First-principles data

Within HSE06, N on O's site next to Si on Hf's site in monoclinic HfO2 in P21/c (remark: some electrons of N_O–Si_Hf(-3) may be the host's own; shallow levels aren't counted) is found to have a lowest stable charge of -3 e.
B on Si's site next to interstitial Na in α-quartz SiO2 in P3221 was studied in HSE06 (remark: the host may rearrange around B_Si–Na_i(-2); some electrons of B_Si–Na_i(-2) may be the host's own; shallow levels aren't counted), where its lowest stable charge equals -2 e.